Simulation summary

We ran GW (G0W0@r2SCAN) on Zn4SSe3 (R3m) and found that its calculated smallest direct gap is 2.666 eV.

We ran DFT (PBEsol) on B₂PAs (P4̄m2) (+1.5% biaxial (100) strain at constant perpendicular cell length) (remark: without LO-TO splitting) and found that its highest zone-center phonon is 740 cm⁻¹.

When Co4Pd (Immm) is calculated with DFT (PBEsol), the longitudinal speed of sound in a polycrystal is 6.021 km/s, the transverse speed of sound in a polycrystal is 3.200 km/s and the elastic Debye temperature is 473.3 K.

When Cu₂ZnPbTe₄ (I4̄2m) is calculated with DFT (r2SCAN) (remark: metallic, and in good metals electrons carry most of the heat; the lattice part leaves out scattering by electrons, so may be too high), the lowest optical phonon at the zone centre (negative if imaginary) is 46.89 cm⁻¹, the mean lattice thermal conductivity at 300 K is 5.970 W/(m K), the lattice thermal conductivity across the c axis at 300 K is 6.298 W/(m K), the lattice thermal conductivity along the c axis at 300 K is 5.314 W/(m K) and the mean lattice thermal conductivity at 300 K with a single isotope of each element is 6.062 W/(m K).

We ran DFT (PBEsol) on ZnTaVO6 (P1) and found that its volume is 14.2 Å³ per atom.

When double perovskite Ba2YSbO6 (Fm-3m) is calculated with DFT (r2SCAN), the volume is 15.0 Å³ per atom.

We ran HISS on Ba2AlTe4 (P21/m) and found that its volume is 37.0 Å³ per atom.

We ran DFT (r2SCAN) on Sr₂Fe₂OS₂Br₂ (I4/mmm) and found that its volume is 20.5 Å³ per atom.